First-principles data

BiMn2O5 (space group Pbam)
functional: r2SCAN+U
crystallographic density Dx: 7.07 g/cm^3
decomposition energy ΔEd (compound minus competing phases): -49 meV atom⁻¹
experiment: density 7.121 g/cm³ (X-ray density)

PuAsSe (space group P4/nmm)
functional: GGA-PBEsol
crystallographic density Dx: 10.46 g/cm^3
DOS(EF): 1.54 per eV per atom

Ta2CS2 (space group P3m1, #156)
functional: r2SCAN+rVV10
crystallographic density Dx: 9.19 g/cm^3
decomposition energy ΔEd (compound minus competing phases): -55 meV atom⁻¹
energy of cohesion: 7.20 eV per atom
DOS(EF): 0.02 per eV per atom

type-I clathrate Ba4Ni3Ge20
functional: r²SCAN
crystallographic density Dx: 6.03 g/cm^3
decomposition energy ΔEd (compound minus competing phases): 21 meV atom⁻¹
energy of cohesion: 4.01 eV per atom
DOS(EF): 0.43 per eV per atom

K9V2P4F5 (space group Cm, #8)
functional: r²SCAN
crystallographic density Dx: 2.17 g/cm^3
decomposition energy ΔEd (compound minus competing phases): 43 meV atom⁻¹
energy of cohesion: 3.49 eV per atom
DOS(EF): 0.02 per eV per atom

CoF2 (space group P4_2/mnm, #136)
functional: r2SCAN+U
crystallographic density Dx: 4.59 g/cm^3
decomposition energy ΔEd (compound minus competing phases): -469 meV atom⁻¹
experiment: density 4.5 g/cm³

Pb3Mo2F12 (space group P-6, #174)
functional: r²SCAN
crystallographic density Dx: 6.25 g/cm^3
decomposition energy ΔEd (compound minus competing phases): 31 meV atom⁻¹
energy of cohesion: 4.32 eV per atom

RbC4PO3 (space group P1, #1)
functional: r2SCAN+rVV10
crystallographic density Dx: 2.86 g/cm^3
decomposition energy ΔEd (compound minus competing phases): 32 meV atom⁻¹
energy of cohesion: 6.21 eV per atom
DOS(EF): 0.00 per eV per atom

NaAlH2 (space group C2/m)
functional: r²SCAN
crystallographic density Dx: 1.21 g/cm^3
decomposition energy ΔEd (compound minus competing phases): 77 meV atom⁻¹
energy of cohesion: 2.48 eV per atom

SrIr2Be2 (space group I4/mmm, #139)
functional: GGA-PBE
crystallographic density Dx: 9.14 g/cm^3
energy of cohesion: 5.16 eV per atom
DOS(EF): 0.34 per eV per atom

Pb2ZrVO6 (space group I4mm, #107)
functional: r2SCAN+U
crystallographic density Dx: 7.96 g/cm^3

Ba2Mg12Ru3Sn2 (space group R-3m, #166)
functional: r²SCAN
crystallographic density Dx: 4.31 g/cm^3
energy of cohesion: 2.75 eV per atom
DOS(EF): 0.37 per eV per atom